At the LDA level, Pb$_\text{Al}$ in Ga$_{3}$AlN$_{4}$ (P-43m) (1 in 4) shows a net spin moment of the cell of 0.902 μB and a largest spin moment on one atom of 0.112 μB. At the PBEsol level, neutral Pb$_\text{S}$ (next to 3 Pb) in Pb$_{6}$Zn$_{2}$S$_{3}$Se$_{5}$ (Pm) (32-atom cell) (remark: doubtful: the moment doesn't fit the electron count, so bands are partly filled on this k-mesh) shows a net spin moment of the cell of 1.667 μB and a largest spin moment on one atom of 0.256 μB. According to PBE, C$_\text{N}$ (site 4 of 6) in Ga$_{2}$AlN$_{3}$ (Cm) (8.33% C) (remark: doubtful) has a net spin moment of the cell of 0.125 μB and a largest spin moment on one atom of 0.062 μB. At the PBEsol level, Sb$_\text{Si}$ in Ge$_{3}$Si$_{3}$N$_{8}$ (P-6) (1 in 6) (remark: doubtful) shows a net spin moment of the cell of 0.500 μB and a largest spin moment on one atom of 0.082 μB. At the PBEsol level, Te$_\text{I}$ in wurtzite lithium iodide (1 in 18) shows a net spin moment of the cell of 1 μB and a largest spin moment on one atom of 0.399 μB. According to PW91, P$_\text{S}$ (site 2 of 2) in 4H-zinc monosulfide (1 in 16) (remark: doubtful: the moment doesn't fit the electron count, so bands are partly filled on this k-mesh) has a net spin moment of the cell of 0.556 μB and a largest spin moment on one atom of 0.104 μB. According to PBE0, Sb substituting for S in pyrite-type CdS2 (Pa-3) (1 in 16) (remark: doubtful) has a net spin moment of the cell of 0.248 μB and a largest spin moment on one atom of 0.048 μB. According to PBEsol, Mn$_\text{Zn}$ (site 3 of 3) in MgZn$_{3}$O$_{4}$ (P3m1) (1 in 12) has a net spin moment of the cell of 4.94 μB and a largest spin moment on one atom of 4.264 μB. According to LDA, Se$_\text{Sb}$ (next to 1 Al and 3 Ga) in GaAl$_{2}$AsSb$_{2}$ (P3m1) (1 in 8) (remark: doubtful) has a net spin moment of the cell of 0.000 μB and a largest spin moment on one atom of 0.000 μB. At the PBE level, neutral V$_\text{Sc}$ (site 2 of 3) in Sc$_{5}$InN$_{6}$ (P2/m) (24-atom cell) (remark: doubtful) shows a net spin moment of the cell of 0.380 μB and a largest spin moment on one atom of 0.109 μB. According to PBEsol, N$_\text{O}$ (site 3 of 3) in GeSi$_{3}$O$_{8}$ (Cmmm) (12.5% N) has a net spin moment of the cell of 1 μB and a largest spin moment on one atom of 0.553 μB. At the PBE level, neutral V$_\text{Sn}$ (site 1 of 2) in HfSn$_{2}$GeO$_{8}$ (Pm) (24-atom cell) (remark: doubtful) shows a net spin moment of the cell of 3.996 μB.